Simulation summary

## NbPdBe7 in R-3m, #166
r2SCAN+rVV10 results
density: 5.05 g cm⁻³
E_compound − E_competing phases: 32 meV per atom
cohesive energy E_c: 4.54 eV/atom
total density of states (TDOS) at E_F: 0.37 per eV per atom

## CuZr2N2S2 in R3m, #160
DFT-r2SCAN results
formation energy: -1.40 eV/atom

## ThFe3Co2 in P6/mmm, #191
DFT-r2SCAN results
rms electron velocity at the Fermi level: 3.46 10⁵ m/s
plasma frequency along the a axis: 3.33 eV
ħω_p,b: 3.33 eV
c-axis plasma frequency: 4.52 eV

## K4Sc14S21 in C2/m, #12
DFT-r2SCAN results
bulk modulus B_0: 54 GPa

## (001)-oriented RbNaGe2O5 surface in P2_1/c, #14, alternate slab termination
DFT-r2SCAN results
γ_surf: 0.36 J/m2

## Cd(NH3)F2·H2O in Cm
r2SCAN+D4 results
magnetic moment per atom: 0.00 μB per atom

## ZrNi4Sb2 in P4_2/mnm, #136
DFT (LDA) results
formation energy: -0.37 eV/atom

## Ba3VO5 in P4/mmm
DFT-r2SCAN results
mean atomic volume: 16.5 A^3/atom

## Ag2Hg4Ni3F30 in R-3, #148
r2SCAN+rVV10 results
formation energy: -1.44 eV/atom

## Mg4Zn3O7 in I4/mmm, #139, H interstitial defect
r2SCAN, against HSE06's band edges results
depth of the donor charge transition level from the CBM: 0.12 eV
acceptor transition level relative to the valence band maximum: 3.73 eV
energy separation between the deepest defect level and the nearest band edge: 0.12 eV
formation energy of interstitial H⁺ with the Fermi level at the valence band maximum (H2 gas reference): -0.18 eV

## Li2BeSiSe4 in I-4, #82
HISS results
calculated HISS band gap: 3.91 eV
calculated E_g^dir − E_g (HISS): 0.00 eV

## (120)-oriented Ti2TaO2N surface in Amm2, #38
DFT-r2SCAN results
WF: 3.68 eV